First-principles data

Crystal  Case  Method  Remark  Result
the product complex of the gas-phase reaction WF6 + Si(OH)(OSiH3)3 → W(OSi(OSiH3)3)F5 + HF  singlet; second reactant: a molecular model of a lone silanol; surface modeled: silica  ωB97X-D3(BJ)  -  hydrogen–fluorine distance for the bond that the reaction forms 0.94 Å; Mayer bond order (MBO) of the H–F bond created during the reaction 0.92
α-cristobalite SiO2(101) with 4.9 single silanols per nm²  etch step (*O)3Si(CH3) + HCl(g) → (*O)3SiCl + CH4(g) (HCl replacing CH3), 1.63 nm² cell  r2SCAN+rVV10  charges from the smooth valence density  QTAIM charge of the reacting Si atom in the transition state 3.16 e; QTAIM charge of the reacting C atom in the transition state -0.38 e; QTAIM charge of the reacting Cl atom in the transition state -0.71 e; QTAIM charge of the reacting H atom in the transition state 0.02 e